Simulation summary

| Formula | Space group | Case | Method | r2SCAN+U band gap including 4f electrons [eV] |
|---|---|---|---|---|
| RbEu(CO3)2 | R-3 | U: 5, valence: 3 | r²SCAN+U, with Eu³⁺ and U = 5 eV | 1.53 |
| EuBr2 | Fm-3m | - | r²SCAN+U, with Eu²⁺ and U = 5 eV | 3.49 |
| EuYIF4 | P4/nmm | - | r²SCAN+U, with Eu²⁺ and U = 5 eV | 3.55 |
| Eu4CaBr4F6 | I4mm, tetragonal | - | r²SCAN+U, with Eu²⁺ and U = 5 eV | 2.79 |
| Eu2SiO3S | C2/m, monoclinic | - | r²SCAN+U, with Eu²⁺ and U = 5 eV | 2.70 |
| SrEuSe2 | R-3m | - | r²SCAN+U, with Eu²⁺ and U = 5 eV | 1.43 |
| Sm2Rh3Ga | R-3m | U: 5, valence: 3 | r²SCAN+U, with Sm³⁺ and U = 5 eV | 0.00 |
| AuPd5Eu2H | Amm2, orthorhombic | - | r²SCAN+U, with Eu²⁺ and U = 5 eV | 0.00 |
| AlEuH5 | P2_1, monoclinic | - | r²SCAN+U, with Eu²⁺ and U = 5 eV | 2.52 |
| CuEuTeF | P4/nmm, tetragonal | - | r²SCAN+U, with Eu²⁺ and U = 5 eV | 1.65 |
| Eu2HBO5 | P1 | U: 5, valence: 3 | r²SCAN+U, with Eu³⁺ and U = 5 eV | 1.98 |
| EuPbS2 | P4/mmm, tetragonal | - | r²SCAN+U, with Eu²⁺ and U = 5 eV | 1.10 |
| GaEuBO4 | P6_3, hexagonal | - | r²SCAN+U, with Eu²⁺ and U = 5 eV | 2.12 |
| MgEu2F6 | I4/mmm, tetragonal | - | r²SCAN+U, with Eu²⁺ and U = 5 eV | 3.42 |
| Eu2TiO4 | I4/mmm | U: 5, valence: 2 | r²SCAN+U, with Eu²⁺ and U = 5 eV | 0.28 |
| EuBa2O3 | P-3m1, trigonal | - | r²SCAN+U, with Eu²⁺ and U = 5 eV | 0.15 |